Calculated properties

Compound & Symmetry & System & observed & Theory & Directionally averaged electron mobility at 300 K [cm² V⁻¹ s⁻¹] & μe along the stress axis at 300 K [cm² V⁻¹ s⁻¹] & Mean electron mobility transverse to the applied stress at 300 K [cm² V⁻¹ s⁻¹] & Direction-averaged hole drift mobility at 300 K [cm² V⁻¹ s⁻¹] & Hole mobility along the stress direction at 300 K [cm² V⁻¹ s⁻¹] & μp (⊥ stress, avg., 300 K) [cm² V⁻¹ s⁻¹] \\
\hline
InGaP₂ & P3m1, no. 156 & uniaxially strained by +1.2% along [0001] & Ga0.5In0.5P (alloy, F-43m): electron mobility = 3000 cm²/(V s) (2e+15 carriers per cm³, 300 K, undoped, n-type), hole mobility = 40 cm²/(V s) (1e+18 carriers per cm³, 300 K, p-type, Zn-doped) & PBEsol on HSE06 bands + spin-orbit coupling & 2383 & 2166 & 2492 & 177.3 & 104.1 & 213.9 \\